Simulation summary

| Compound | Space group | Case | Method | Quadrupolar coupling constant CQ for nitrogen-14 [MHz] | Atomic spin population (Voronoi partitioning) [electrons] |
|---|---|---|---|---|---|
| wurtzite AlN | - | complex of B at the Al position and an Al vacancy, charge -2, spin 1/2, about C1 symmetry, nucleus: N with 1 B at 1.59 Å and 2 Al at 1.94 to 1.95 Å, with the most spin | r2SCAN on HSE06 geometries | 4.39 | 0.794 |
| β-Si3N4 | P63/m | complex of O at the N position and O at an interstitial site, charge 0, spin 1/2, on the N site with 3 Si at a mean 1.73 Å, about Cs symmetry, nucleus: N with 3 Si at 1.74 Å, 2.63 Å from the atom with the most spin | r2SCAN on HSE06 geometries | -2.60 | 0.016 |